The (100) surface of Co2PdNi (space group I-4m2) (3.6 Å film) was studied in HSE (remark: doubtful: the cells may be in different spin or electronic states, so their differences needn't come from the stated change), where its density of states within about 0.2 eV of the Fermi energy equals 0.229 states/eV per atom, its degree of spin polarisation around EF equals -10.88 % and its maximum local spin moment equals 2.324 μ_B.
Within r²SCAN, Nb₂B₃(0 0 1) (space group No. 63) (film thickness 6.2 Å) is found to have a density of states within about 0.2 eV of the Fermi energy of 0.347 states/eV per atom.
Pd₂AuCu₃(1 1 0) (space group No. 123) (film thickness 6.4 Å) was studied in HSE12s, where its density of states within about 0.2 eV of the Fermi energy equals 0.211 states/eV per atom.
Within GGA-PBEsol, CoSeS(0 0 1) (space group No. 198) (film thickness 8.3 Å) is found to have a density of states within about 0.2 eV of the Fermi energy of 0.520 states/eV per atom.
Within rev-vdW-DF2, ScZrRuGa (space group No. 99) is found to have a density of states within about 0.2 eV of the Fermi energy of 0.370 states/eV per atom and a mean Fermi velocity ⟨vF⟩ of 3.166 10⁵ m/s.
Within r²SCAN, Y₂BiTe (space group No. 166) is found to have a density of states within about 0.2 eV of the Fermi energy of 0.414 states/eV per atom and a mean Fermi velocity ⟨vF⟩ of 6.528 10⁵ m/s.
Within v2-sregTM, a (001) film of ThC (about 8 Å thick) is found to have a density of states within about 0.2 eV of the Fermi energy of 0.404 states/eV per atom.
Within r²SCAN, Fe₂Ge(101̄0) (space group No. 189) (film thickness 5.7 Å) is found to have a density of states within about 0.2 eV of the Fermi energy of 0.691 states/eV per atom, a degree of spin polarisation around EF of -39.96 % and a maximum local spin moment of 2.927 μ_B.
Mn₂Ga₅(1 0 0) (space group No. 127) (film thickness 4.3 Å) was studied in GGA-PBEsol, where its density of states within about 0.2 eV of the Fermi energy equals 0.661 states/eV per atom, its degree of spin polarisation around EF equals -31.39 % and its maximum local spin moment equals 2.045 μ_B.
Within DFT-LDA, Ti₃VC₂Sb₂(112̄0) (space group No. 156) (film thickness 6.4 Å) is found to have a density of states within about 0.2 eV of the Fermi energy of 0.630 states/eV per atom.
AuCuIn (space group No. 139) was studied in vdW-DF-cx, where its density of states within about 0.2 eV of the Fermi energy equals 0.330 states/eV per atom.
Within r²SCAN+SOC, Ba₂TaS₂Se₂ (space group No. 139) is found to have a density of states within about 0.2 eV of the Fermi energy of 0.459 states/eV per atom.